Computed values

When Ru8Ta in I4/mmm, #139 (uniaxial strain ∥ [001]: +0.5%) is calculated with r2SCAN, the average strain perpendicular to the loading direction is -0.165 %. When VRbBr3 in P6_3/mmc, #194 (uniaxial strain ∥ [1-100]: -1.5%) is calculated with r2SCAN, the average strain perpendicular to the loading direction is 0.346 %. When rhombohedral Bi2Te3 (uniaxial strain ∥ [0001]: +2.4%) is calculated with HSE06+D3, the average strain perpendicular to the loading direction is -0.395 %. We ran r2SCAN on ZrTe in P-6m2 (-2.4% uniaxial strain along [11-20]) and found that its average strain perpendicular to the loading direction is 0.664 %. When beta-CuCNS in R3m, #160 (uniaxial strain ∥ [11-20]: -0.8%) is calculated with HSE06, the average strain perpendicular to the loading direction is 0.097 %. When MgCaSb in I4/mmm, #139 (uniaxial strain ∥ [001]: -2%) is calculated with r2SCAN, the average strain perpendicular to the loading direction is 0.289 %. We ran r2SCAN on URe2 in P63/mmc (+2% uniaxial strain along [0001]) and found that its average strain perpendicular to the loading direction is -0.748 %. When Hf3MgN4 in I4/mmm, #139 (uniaxial strain ∥ [001]: +0.75%) is calculated with r2SCAN, the average strain perpendicular to the loading direction is -0.125 %. We ran HSE06+D3 on 3R-InSe (uniaxial strain ∥ [1-100]: +2%) and found that its average strain perpendicular to the loading direction is -0.553 %. We ran PBEsol on TiCr2AlC2 in P63/mmc (+2% uniaxial strain along [0001]) and found that its average strain perpendicular to the loading direction is -0.656 %. We ran PBEsol on Mg2SnF6 in P-62m, #189 (uniaxial strain ∥ [0001]: +1%) and found that its average strain perpendicular to the loading direction is -0.249 %. We ran HSE06+D3 on WMo2Se4Te2 in P3m1 (+3.6% uniaxial strain along [11-20]) and found that its average strain perpendicular to the loading direction is -0.571 %. We ran r2SCAN on In3GaBSb5 in R3m (-1% uniaxial strain along [0001]) and found that its average strain perpendicular to the loading direction is 0.253 %. We ran r2SCAN on Ti2Zr2CN3 in R3m, #160 (uniaxial strain ∥ [0001]: +2.4%) and found that its average strain perpendicular to the loading direction is -0.591 %. When Mg2SiS4 in P-3m1, #164 (uniaxial strain ∥ [11-20]: -2%) is calculated with HSE06, the average strain perpendicular to the loading direction is 0.614 %. We ran r²SCAN+D3(BJ) on TaSnTiS6 in P3m1, #156 (uniaxial strain ∥ [11-20]: -1%) and found that its average strain perpendicular to the loading direction is 0.220 %.